Computed values

TaPt (space group P4/nmm), (100) in-plane biaxial strain of -1.5% by optB88-vdW => cell volume per atom 16.8 A^3/atom
In₃Al₂As₂Bi₃ (space group Imm2) by PBEsol => cell volume per atom 31.4 A^3/atom
NiAu2In (space group P4/mmm) by r2SCAN => cell volume per atom 16.4 A^3/atom
VTiWSi6 (space group P2) by r2SCAN => cell volume per atom 13.3 A^3/atom
ZrMoSe4 (space group P-6m2) by r2SCAN+rVV10 => cell volume per atom 23.0 A^3/atom
Na₃Li₅S₄ (space group Pm) by r2SCAN => cell volume per atom 17.9 A^3/atom
HfIrPtNi (space group Pmmm) by PBEsol => cell volume per atom 14.6 A^3/atom
Sr2IrH5 (space group I4mm), +1.2% uniaxial strain along [001] by r2SCAN => cell volume per atom 14.0 A^3/atom